Simulation summary

[ωB97M-V//ωB97X-D3(BJ)] gaseous MoCl4I, name: tetrachloroiodomolybdenum (remark: not checked against measurements; probably a little low, as the bonds to iodine come out too short): vertical electron affinity = 3.98 eV, anion vertical electron detachment energy (VEDE) = 4.53 eV
[ωB97M-V/SMD//B3LYP-D4] aqueous cleavage of the Si-C bond of Si(OH)3-CH2OH (a cluster model of a low-k film, as made or after a plasma) by acid hydrolysis with H3O⁺, 1 M etchant, +3 explicit H2O, dissociative route (remark: this method missed its lab check; probably too high, as the hydronium must stay beside the bond): ΔE‡_elec(gas) contribution to ΔG‡ (25 °C) = 84.0 kJ mol⁻¹, continuum solvation component of the Gibbs free energy barrier at 25 °C = 41.5 kJ mol⁻¹, vibrational zero-point term in the activation Gibbs energy at T = 25 °C = 3.2 kJ mol⁻¹, finite-temperature enthalpy correction to the Gibbs free energy barrier (without ZPVE) at 25 °C = -5.0 kJ mol⁻¹, −TΔS‡ at 25 °C = 63.1 kJ mol⁻¹
[RPBE//rev-vdW-DF2] breakdown of Al(CH₃)Cl₂ already adsorbed on ruthenium (0001) into AlCl₂* and CH₃* (remark: this method puts whole depositions too far uphill; a bond is so stretched that an adsorbate may be little more than its pieces): reaction energy at infinite separation of the adsorbed species = -0.13 eV
[rev-vdW-DF2] OCFO/Cu(111): smallest bond length between O of the adsorbate and Cu of the surface = 2.01 Å, r(O–C) within the adsorbate = 1.25 Å, r(C–F) within the adsorbate = 1.35 Å
[scalar-relativistic r²SCAN] P–Ga pair (neutral atoms, isolated), lowest state found, E(AB) − E(A) − E(B) (remark: not checked against measurements): interaction energy ΔE_int at 0.2 Å = 8828.4 eV, interaction energy ΔE_int at 0.25 Å = 5519.4 eV, interaction energy ΔE_int at 0.3 Å = 3588.9 eV, interaction energy ΔE_int at 0.35 Å = 2412.8 eV, interaction energy ΔE_int at 0.4 Å = 1686.0 eV, interaction energy ΔE_int at 0.45 Å = 1222.7 eV
[rev-vdW-DF2] a single Cu adatom on bare MgO(100) (remark: the same calculation in r2SCAN+rVV10 missed its lab check on barriers): minimum activation energy for surface diffusion by hopping = 0.474 eV
[rev-vdW-DF2] AlH(CH₃)₂ on the Al-terminated (100) surface of RuAl precovered with 16.7 O/nm², 1.07 nm² surface supercell (remark: the surface itself rearranges; an adsorbed state may be short-lived; it may split as it lands; the layer has a lower arrangement that the search missed): d_min(Al_ads-Al_surf) = 2.76 Å, smallest bond length between C of the adsorbate and Al of the surface = 2.05 Å, max. Al-C bond length (adsorbate) = 2.33 Å, r(Al–H) within the adsorbate = 1.59 Å
[r²SCAN ΔSCF] α-quartz SiO₂ (space group P3₂21), Cd dopant on a Si site (Cd_{Si}), charge -2, atom: Si with 4 O at 1.56 to 1.65 Å, 3.2 Å from the defect (remark: such values missed their lab check; the frozen core may make Si's shifts 10 to 20% too large): binding-energy shift of the Si 2p photoemission peak from its position in the defect-free material = -2.65 eV, initial-state Si 2p binding-energy shift with respect to the pristine crystal = -2.54 eV, final-state contribution to the Si 2p core-level shift relative to the perfect crystal = -0.11 eV
[HSE06] ordered Hf₀.₅Zr₀.₅O₂ (space group Pc), N dopant on an O site adjacent to an O vacancy defect (N_{O}–Vac_{O}), polar orthorhombic phase, Hf and Zr in alternate (001) planes, charge 0, spin 1/2, on the O site with 1 Hf and 2 Zr at a mean 2.11 Å and the O site with 2 Hf and 2 Zr at a mean 2.19 Å, about C1 symmetry, nucleus: O with 2 Hf at 2.04 to 2.13 Å and 1 Zr at 2.16 Å, 3.19 Å from the atom with the most spin: ¹⁷O hyperfine coupling (A_xx + A_yy + A_zz)/3 = -12.6 MHz, anisotropic ¹⁷O hyperfine coupling constant b (A∥ = a + 2b) = -3.88 MHz, ¹⁷O quadrupolar coupling constant C_Q = 1.39 MHz, nuclear quadrupole coupling asymmetry η = 0.73, net spin within the atom's Voronoi cell = 0.048 electrons, l = 0 projected spin population in the atom's PAW sphere = 0.002 electrons
[PBE0-D3(BJ)] gaseous Hf(SH)4: Hf-S bond length (central atom to ligand) = 2.407 Å, IAO atomic charge at the Hf centre = 1.05 e, net Bader charge on the Hf center = 2.21 e
[transition-state theory on rev-vdW-DF2//r²SCAN+rVV10] bare W(110) slab, reaction C2H5O* + H2O → EtOH + OH* at a full inhibitor layer of ethanol (bound by EtOH → C2H5O* + ½ H2; 6.7 per nm²), 1.48 nm² supercell, gas pressure 10 Pa (remark: r2SCAN+rVV10 missed its lab check on layers' densities and losses; includes a rearrangement of the surface; the loss may only thin the layer): log10 of net reaction events per site per second at 150 °C, disregarding competing reactions = 4.2, log10 of net reaction events per site per second at 250 °C, disregarding competing reactions = 3.6, log10 of net reaction events per site per second at 350 °C, disregarding competing reactions = 3.0, log10 of net reaction events per site per second at 450 °C, disregarding competing reactions = 2.7
[LAK on r²SCAN geometries] amorphous indium gallium oxide with an atomic In:Ga ratio of 1:2, Ga atom (bonded to 4 O; to 5 O without the defect; 3.67 Å from the defect) at an O vacancy holding two H (charge +2; as one H on metal and a hydroxyl; the missing O was bonded to 4 Ga; nearest metals Ga at 1.8 Å, Ga at 2.0 Å, Ga at 2.2 Å, Ga at 2.2 Å and Ga at 3.3 Å) (remark: such values missed their lab check; a learned potential made the glass): ⁷¹Ga QCC (C_Q) = -11.2 MHz